Simulation summary

monoclinic ordered Sn₀.₅Ge₀.₅Te (No. 11) by r²SCAN+rVV10 -> formation energy -0.1 eV/atom
monoclinic Cl1 H1 Hg2 O1 (No. 11) by r²SCAN+D4 -> formation energy -0.7 eV/atom
orthorhombic Hg1 Rb1 Sc1 Se3 (No. 63) by r²SCAN+rVV10 -> formation energy -1.3 eV/atom
cubic Ba1 Nb2 O12 Si3 (No. 198) by r²SCAN -> formation energy -3.0 eV/atom